Computed values

Within PBE, TbCoHg (Pnma) is found to have a formation energy of -0.16 eV/atom.
Within PET-OMat-S (machine-learned potential), BiScCaTe₂Se₂ (P2/m, no. 10) is found to have a formation energy of -1.10 eV/atom.
Within PBEsol, Hf₂TaC₂Si (P3m1, no. 156) is found to have a formation energy of -0.85 eV/atom.
Ga₃Al₃K₂ (R3m, no. 160) was studied in r2SCAN (remark: doubtful: it includes the strain energy of another functional's geometry), where its formation energy equals 0.36 eV/atom.
Within LAK, ZnPb₂O₃ (C2/m, no. 12) is found to have a formation energy of -1.39 eV/atom.
Within PBEsol, Au9In2Sn (P-3m1) is found to have a formation energy of -0.11 eV/atom.
Within LDA, a 2D sheet of MoNbS₄ is found to have a formation energy of -1.19 eV/atom.
Within PBE, TiNiSi2 (Pmn21) is found to have a formation energy of -0.54 eV/atom.
Al₈P₃As₅ (Cm, no. 8) (Cm site ordering, fraction of unlike pairs = 46%) was studied in WC (remark: doubtful: it includes the strain energy of another functional's geometry), where its formation energy equals -0.50 eV/atom.
GaAu₂Fe₂V₇ (Pmmm, no. 47) was studied in PBE, where its formation energy equals -0.07 eV/atom.
NbTaS₅ (I4mm, no. 107) was studied in PBE, where its formation energy equals -0.52 eV/atom.
Within MACE-MPA-0+D3(BJ) (machine-learned potential), SrAl2HfO6 (Imm2) is found to have a formation energy of -3.31 eV/atom.
Within PBEsol, Bi₃AlGa₂ (I4̄m2, no. 119) is found to have a formation energy of 0.07 eV/atom.
SrGeCO (R3m) was studied in PBEsol, where its formation energy equals 0.17 eV/atom.
KBiHf2O6 (P4/mmm) was studied in r2SCAN, where its formation energy equals -2.90 eV/atom.
PbCdS2 (R3m) was studied in revPBE (remark: doubtful: it includes the strain energy of another functional's geometry), where its formation energy equals -0.50 eV/atom.
Within LDA, MgGeO₂ (P4/nmm, no. 129) is found to have a formation energy of -1.79 eV/atom.
Within r2SCAN, Ge₁₁Si (P3m1, no. 156) is found to have a formation energy of 0.00 eV/atom.
Within LDA, Pb4C3Ge (P-4m2) is found to have a formation energy of 1.23 eV/atom.
Na₃B₂Ta₂NbO₁₂ (Amm2, no. 38) was studied in PBEsol, where its formation energy equals -2.60 eV/atom.
KScHf2O6 (Amm2) was studied in LAK (remark: doubtful: it includes the strain energy of another functional's geometry), where its formation energy equals -3.48 eV/atom.
TiSn3S2Se6 (P3m1) was studied in PBE+D3(BJ), where its formation energy equals -0.57 eV/atom.
Within r2SCAN, BiSb₃Se₂Te₄ (Imm2, no. 44) (remark: doubtful: it includes the strain energy of another functional's geometry) is found to have a formation energy of 0.02 eV/atom.
ReBeN₂ (P6₃/mmc, no. 194) was studied in PBEsol, where its formation energy equals -0.21 eV/atom.
GaIn₃O₆ (R3, no. 146) was studied in RPBE (remark: doubtful: it includes the strain energy of another functional's geometry), where its formation energy equals -1.52 eV/atom.
Within LDA, Sc3InAlN5 (R3m) is found to have a formation energy of -1.65 eV/atom.
CsTlTiCl6 (P3m1) was studied in PET-MAD-S 1.6 (machine-learned potential), where its formation energy equals -1.89 eV/atom.
ReMo₂S₅Se (P3m1, no. 156) was studied in LDA (remark: doubtful: it includes the strain energy of another functional's geometry), where its formation energy equals -0.87 eV/atom.
NiCoSi₂Ge₂ (R3̄m, no. 166) was studied in revTPSS (remark: doubtful: it includes the strain energy of another functional's geometry), where its formation energy equals -0.36 eV/atom.
Ni₃CoGe₂Si₂ (Pm, no. 6) was studied in PBE, where its formation energy equals -0.36 eV/atom.
BiAuTeSe (R3m, no. 160) was studied in PW91, where its formation energy equals -0.06 eV/atom.
BiInCu (I4mm, no. 107) was studied in PET-OMAD-S (machine-learned potential) (remark: doubtful: it includes the strain energy of another functional's geometry), where its formation energy equals 0.16 eV/atom.